Calculated properties

Task: estimate the RPBE//rev-vdW-DF2 result for the CH2C(CH)NCCHN adsorbate on the Co/Si-terminated CoSi2(110) facet (remark: the same calculation in rev-vdW-DF2 missed its lab check).
Answer: formation energy w.r.t. CH4(g) + NH3(g) + H2(g) 8.83 eV

Q: What does r2SCAN+rVV10 give for clean 4H-SiC(11-20) after uptake of 7.5 HBr/nm² (surface unit cell of 1.07 nm²)?
A: The q_H from Bader charge analysis, averaged over added H with 1 C in the first coordination shell is 0.09 e and the average H–C bond length of added H bonded to 1 C is 1.095 Å.

Q: What does DFT-r2SCAN give for Si-site Ta (TaSi) in NiSi2 (Fm-3m, #225) (remark: not checked against measurements)?
A: The dissolution energy of Ta with elemental bulk Ta and Si as reference states is 0.81 eV.

Q: What does rev-vdW-DF2 give for HCOO* on O-precovered Ru(10-15), 8.9 O nm⁻² (1.35 nm² surface supercell) (remark: the search may have missed a lower arrangement of the layer)?
A: The q_ads (Bader) is -0.44 e, the change in work function due to adsorption is -0.21 eV and the highest harmonic wavenumber of the adsorbate is 2964 cm^-1.

Q: What does r2SCAN+rVV10//rev-vdW-DF2 give for CH3CH2O(ads) on Ir(111) with an initial EtCp coverage of 1.9 per nm² (1.61 nm² surface supercell) (remark: the same calculation in rev-vdW-DF2 missed its lab check on clean surfaces)?
A: The formation energy w.r.t. CH4(g) + H2O(g) + H2(g) is 1.57 eV.

Q: What does DFT (LDA) give for AbC CaB-stacked PtSSe on HfS2, with PtSSe ordered Se-Pt-S from the bottom (site order bottom to top, uppercase = anion, coherently strained layers) (remark: not checked against measurements)?
A: The ΔE relative to AbC AbC stacking is 80.70 meV per unit cell, the interlayer distance between facing atomic planes is 3.527 Å and the dipole potential step (upper vacuum relative to lower vacuum) is -518.7 mV.

Q: What does PBE0-D3(BJ) on r2SCAN+rVV10 geometries give for the reaction As-Se + HF → As-F + H-Se of one molecule with one As-Se bond in amorphous phase of As2Se3 (lowest-lying among such bonds considered) (remark: the same calculation in r2SCAN+rVV10 missed its lab check on reaction energies; a learned potential made the glass)?
A: The ΔEr with respect to the isolated gas molecule and the empty glass host (exothermic if < 0) is 0.13 eV.

Q: What does DFT-r2SCAN give for lithium impurity at the CSL Σ3 (111)[1-10] symmetric tilt boundary in face-centred cubic copper (A = 0.66 nm² per solute) (remark: this method missed its lab check)?
A: The lowest segregation energy, referenced to a substitutional site in bulk Cu (negative values favour segregation) is -0.01 eV.

Q: What does r2SCAN with a full core hole give for an O atom (neighbours Ga at 1.83 Å (which has 4 O), Ga at 1.86 Å (4 O), In at 2.15 Å (6 O)) in amorphous indium-gallium oxide (1:5 In:Ga) (pristine structure from quench run 6, 1 eV line broadening, absolute energy scale set by the measured peak of ZnO) (remark: not checked against measurements; a learned potential made the glass)?
A: The cross section at the 1st of 3 maxima in the O K-edge NEXAFS spectrum is 1.26 Mb, the oxygen K-edge photoabsorption cross section at peak 2 of 3 is 0.84 Mb and the maximum cross-section of the 3rd of 3 peaks in the O K-edge absorption spectrum is 0.64 Mb.

Task: estimate the PBEsol on HSE06 geometries result for the Te–Te complex (TeSi–TeSi) in diamond cubic Si (charge +1, spin 1/2, about C3v symmetry, nucleus: Si with 4 Si at 2.36 Å, 4.48 Å from the atom with the most spin, mean of 3 alike) (remark: probably depends on the cell's size).
Answer: net unpaired spin inside the atomic Voronoi polyhedron 0.003 electrons

Task: estimate the DD-RSH-CAM result for the F interstitial (F_i) in HfZrO4 (P-1, #2) (atomically ordered alloy) (remark: a lower state may be missing; a charge may not be stable; the guest may have taken a host atom's site; this method missed its lab check).
Answer: (+2/+3) CTL above the VBM 1.45 eV, (+2/+3) CTL below the CBM 5.07 eV, (+1/+2) CTL above the VBM 1.46 eV and (+1/+2) CTL below the CBM 5.07 eV

Q: What does DFT-r2SCAN give for an O atom (bonded to 1 In and 2 Ga; 3.20 Å from the defect) at an O vacancy (charge +2; the missing O was bonded to 3 Ga; nearest metals Ga at 2.4 Å, Ga at 2.8 Å, Ga at 2.9 Å, Ga at 3.2 Å and Ga at 3.3 Å) in amorphous multicomponent oxide with In, Ga and Zn cations in a mole ratio of 1:4:1 (remark: such values missed their lab check; a learned potential made the glass; includes a lasting rearrangement of the glass)?
A: The NQCC C_Q for ¹⁷O is 5.21 MHz and the ηQ is 0.66.

Task: estimate the optB88-vdW//rev-vdW-DF2 result for the reaction of surface-bound Si3H8 with one fluorine adatom to yield SiH3SiH2SiH2 and HF, both adsorbed, on the Si-terminated (210) face of HfSi (b axis shortest, a axis longest) (remark: not checked against measurements; an adsorbate has partly split).
Answer: ΔE of reaction with adsorbates at infinite separation 1.17 eV

Q: What does r2SCAN on r2SCAN+rVV10 geometries give for a surface Ga atom (bonded to 3 As, and to O of the adsorbate; 0.5 Å below the adsorbate-free surface's top heavy atom) beside intact adsorbed hexafluoroacetylacetone (enol) on bare In0.5Ga0.5As(110) (coverage 0.69 per nm²) (remark: the alloy is an ordered stand-in)?
A: The Ga Bader charge (ground state) is 0.93 e and the QTAIM charge of Ga in the presence of the core hole, including the hole's charge is 0.92 e.

Q: What does binary-encounter-Bethe (BEB) theory on G0W0 levels//ωB97X-D3(BJ) give for gaseous MgI2 (name: magnesium diiodide) (remark: not checked against measurements)?
A: The electron-impact total ionization cross section (TICS) at 100 eV is 12.1 Å², the electron-impact total ionization cross section (TICS) at 200 eV is 8.59 Å², the electron-impact total ionization cross section (TICS) at 500 eV is 4.61 Å² and the electron-impact total ionization cross section (TICS) at 1000 eV is 2.70 Å².

Task: estimate the DFT-HSE06 result for tetragonal P42/nmc HfO2 containing 6.25 Y atoms per 100 cation sites and 1.56 compensating vacancies per 100 O sites (dopants successively filling adjacent cation sheets normal to the polar phase's [010] direction) (no external stress, supercell composition Hf30Y2O63) (remark: not checked against measurements; the tetragonal cell is distorted, and is tetragonal only on average).
Answer: minimum pseudocubic lattice parameter 5.088 Å, intermediate pseudocubic lattice parameter 5.093 Å and longest pseudocubic axis 5.173 Å

Task: estimate the G0W0@ωB97X-D3(BJ)//ωB97X-D3(BJ) result for gaseous Mo(O2CH)3 (name: tris(formato)molybdenum) (remark: not checked against measurements).
Answer: binding energy of occupied level 1, counted from the highest, with levels of like energy grouped 9.1 eV, binding energy of occupied level 2, counted from the highest, with levels of like energy grouped 11.9 eV, binding energy of occupied level 3, counted from the highest, with levels of like energy grouped 12.1 eV, binding energy of occupied level 4, counted from the highest, with levels of like energy grouped 12.3 eV, binding energy of occupied level 5, counted from the highest, with levels of like energy grouped 12.6 eV and binding energy of occupied level 6, counted from the highest, with levels of like energy grouped 12.9 eV

Task: estimate the DFT-HSE06 result for the N–H complex (N_O–H_i) in monoclinic Ga2O3 (O site in a shell of 3 Ga, mean radius 1.91 Å, charge states +3 and +2 with net moments of 1 μB and 0 μB respectively, the +2 state being metastable) (remark: the pair isn't bound at some charges; such values missed their lab check).
Answer: lattice relaxation energy in charge state +3, starting from the relaxed structure of charge state +2 1.83 eV, Huang–Rhys factor in charge state +3, starting from the geometry of charge state +2 56, effective mode energy in charge state +3, one-dimensional +3/+2 configuration coordinate 29 meV, lattice relaxation energy in charge state +2, starting from the relaxed structure of charge state +3 1.51 eV, Huang–Rhys factor in charge state +2, starting from the geometry of charge state +3 50 and effective mode energy in charge state +2, one-dimensional +3/+2 configuration coordinate 26 meV

Q: What does DD-PBE0 give for one excess H₂O, molecular or hydrolysed into two hydroxyls, in a-InGaO (In:Ga = 3:1) (remark: a learned potential made the glass; not checked against measurements, and a related check on crystals missed)?
A: The σ(E_2OH − E_molecular) at sites beside voids is 0.40 eV.

Q: What does harmonic transition-state theory on rev-vdW-DF2 give for the reaction TiF4* + H* → TiF3* + HF* on Al-terminated γ-TiAl(110) precovered with 8.8 H per nm² (1.37 nm² surface supercell) (remark: this method missed its lab check on clean surfaces' barriers; a lower path, on which other bonds change too, may exist; only an estimate, as no saddle converged; may be too fast, as any rise to the separated fragments isn't counted)?
A: The log10 of the forward rate constant in s⁻¹ at 200 °C, per site at unit coverages is -11.0, the log10 of the forward rate constant in s⁻¹ at 300 °C, per site at unit coverages is -6.6 and the log10 of the forward rate constant in s⁻¹ at 400 °C, per site at unit coverages is -3.6.

Task: estimate the DD-r2SCAN result for Na on Mg's site next to Ti on Mg's site in MgO (Fm-3m) (in its lowest form at each charge) (remark: not checked against measurements).
Answer: (-1/0) CTL above the VBM 6.40 eV, pressure dependence of the (0/-1) level above EV, d(ET − EV)/dP 20 meV/GPa and pressure coefficient of the depth of the (0/-1) charge transition level below the conduction band edge 45 meV/GPa

Q: What does rev-vdW-DF2 give for the band of the rock of NH2 bonded to Si (the 2nd highest in wavenumber of 3 such; one mode per cell) at the reacting site after the step N-H* + Hf(NMe2)4 → N-Hf(NMe2)3* + HNMe2 on (0001)-oriented β-Si3N4 with 6.0 NH2 and 6.0 NH surface species per nm² (1.5 nm² supercell) (remark: not checked against measurements; the product may have lower forms)?
A: The absolute IR intensity A per cell (E-field perpendicular to the surface) is 88 km/mol.

Q: What does r2SCAN+rVV10 give for an N atom (bonded to 2 C and Hf, and to Pd of the surface; one of 2 alike) of intact adsorbed Hf(NMe2)4 on clean (111) surface of palladium (areal coverage of 0.95 per square nanometer)?
A: The length of the shortest nitrogen–carbon bond is 1.46 Å, the longest N-C bond distance is 1.47 Å, the length of the N–Hf bond is 2.32 Å, the distance from adsorbate N to the bonded surface Pd atom is 2.09 Å and the z coordinate relative to the highest non-hydrogen atom of the slab without adsorbate is 2.3 Å.

Task: estimate the HSE06 on r2SCAN geometries result for In-site-doped In2O3 (Ia-3) with [Se]/([Se] + [In]) = 3.12% (9.5×10²⁰ cm⁻³) (uncharged dopants in a regular array, each next to 6 oxygen atoms, r2SCAN lattice as before doping, point symmetry 1 at the dopant, SOC ignored) (remark: not checked against measurements; another form is close in energy, and other methods may prefer it).
Answer: doping-induced shift of the lowest sublevel of the split valence band edge -0.301 eV, Bloch spectral weight of the lowest level of the split VBM 12 %, energy shift upon doping of the second-lowest component of the split valence band maximum -0.129 eV, spectral weight (SW) of the second lowest of the levels split from the top of the valence band 20 %, doping-induced energy shift of the 3rd-lowest sublevel of the split valence band edge 0.057 eV and spectral weight of level 3 (third-lowest in energy) of the split valence band edge 52 %

Task: estimate the RPBE on r2SCAN+rVV10 geometries result for a shorted capacitor of polar (Pca21) Hf0.5Zr0.5O2 (001) between Mo(110) electrodes (8 cation planes thick, ordered alloy, bcc Mo strained to fit the film, abrupt single-domain model, polarization counted from cubic fluorite, with 1/2 F added for each outermost cation at its top interface, polarized away from the top interface) (remark: not checked against measurements).
Answer: internal electric field along the film normal (positive along the polarization) 1.3 MV/cm

Task: estimate the DD-RSH-CAM result for Nb on Al's site in YAl3N4 (Cm) (an ordered alloy, on the 2a site with 4 N neighbours at a mean 1.95 Å).
Answer: highest stable charge state 2 e and lowest charge state that is stable 0.00 e

Task: estimate the r2SCAN ΔSCF on r2SCAN+rVV10 geometries result for a C atom (bonded to H, 2 C and Pt; one of 3 alike) of intact adsorbed Pt(MeCp)Me3 on pristine surface of amorphous InGaZnO4 (areal coverage of 0.86 per square nanometer) (remark: not checked against measurements; one small patch, and a learned potential made the glass).
Answer: core-level C 1s binding-energy shift (relative to C bonded to H, 2 C and Pt in gaseous Pt(MeCp)Me3, a mean over 3 such atoms) 0.69 eV, initial-state part of the C 1s shift (relative to C bonded to H, 2 C and Pt in gaseous Pt(MeCp)Me3, a mean over 3 such atoms) 1.74 eV and final-state (screening) part of the C 1s shift (relative to C bonded to H, 2 C and Pt in gaseous Pt(MeCp)Me3, a mean over 3 such atoms) -1.05 eV

Q: What does r2SCAN-D4//ωB97X-D3(BJ) give for the gas-phase ion-pair formation e⁻ + Te(tBu)Cl → TeCl⁻ + tBu⁺ + e⁻ (remark: not checked against measurements)?
A: The thermodynamic threshold energy at 0 K is 6.36 eV.

Task: estimate the DFT-r2SCAN result for diffusion of interstitial Ag in cubic BN (path: the lowest for long-range travel, charge 0) (remark: not checked against measurements).
Answer: migration energy Em at ΔV/V0 = -1.5% (hydrostatic) 2.957 eV, migration energy Em at ΔV/V0 = +1.5% (hydrostatic) 2.953 eV, migration energy at -2% biaxial strain in the (001) plane for the most favorable orientation 3.413 eV, migration energy at +2% biaxial strain in the (001) plane for the most favorable orientation 3.188 eV, migration energy at -1% strain under uniaxial stress along [110], most favorable orientation 2.873 eV and migration energy at +1% strain under uniaxial stress along [110], most favorable orientation 2.778 eV

Task: estimate the ωB97M-V//ωB97X-D3(BJ) result for the gas-phase insertion AlH(CH3)2 + SiHCl → Al(SiH2Cl)(CH3)2.
Answer: enthalpy of reaction at 298 K -176.5 kJ mol⁻¹, reaction Gibbs energy ΔrG at 100 °C and 1 bar -117.4 kJ mol⁻¹, reaction Gibbs energy ΔrG at 200 °C and 1 bar -100.9 kJ mol⁻¹, reaction Gibbs energy ΔrG at 300 °C and 1 bar -84.5 kJ mol⁻¹ and reaction Gibbs energy ΔrG at 400 °C and 1 bar -68.1 kJ mol⁻¹

Task: estimate the HSE06 on r2SCAN geometries result for As on Ge's site at the Lomer edge dislocation in Ge (Fd-3m, #227) (Burgers vector 1/2⟨110⟩, line along ⟨110⟩, glide plane (001), core structure: 5/7 ring, one defect per 16.1 Å of line) (remark: the same calculation in r2SCAN missed its lab check in Si; an electronic state is unsure; the crystal between the cell's cores is strongly sheared).
Answer: defect–dislocation binding energy at EF = EV + 0.05 eV, positive for attraction 0.47 eV and defect–dislocation binding energy at EF = EV + 0.14 eV, positive for attraction 0.47 eV

Q: What does r2SCAN ΔSCF on r2SCAN+rVV10 geometries give for a surface Ni atom (bonded to H and 9 Ni; level with the adsorbate-free surface's top heavy atom; one of 2 alike) beside the adsorbed product of the step N2H4 → NHNH2* + H* (N2H4 dissociates at a bond to H) on clean (111) surface of nickel (areal coverage of 1.20 per square nanometer) (remark: its calibration, in a metal, may not carry over; the product may have lower forms; about the mean of a spin-split line)?
A: The binding energy of the Ni 2p3/2 photoemission line (zero at the Fermi level, calibrated using one measured line) is 851.95 eV.